Simulation summary

NbTi₂Si₃ (P6̄m2, no. 187)
functional: r²SCAN
near-Fermi-level density of states (DOS, window half-width ≈ 0.2 eV): 0.476 states/eV per atom
directionally averaged bare plasma frequency: 5.564 eV
intraband plasma energy for polarisation parallel to the basal plane: 6.511 eV
c-axis Drude plasma frequency: 2.843 eV
direction-averaged ρλ: 10.75 10⁻¹⁶ Ω m²
ab-plane ρ × λ: 7.958 10⁻¹⁶ Ω m²

InZn₂LaMg (I4̄m2, no. 119)
functional: HSE
calculated bandgap energy: 0.00 eV